First-principles data

| formula | space group | method | average distance from the Ti site to its 4 nearest neighbors [angstrom] |
|---|---|---|---|
| monoclinic Ti2Zr4B3C | C2 | DFT (r2SCAN) | 2.239 |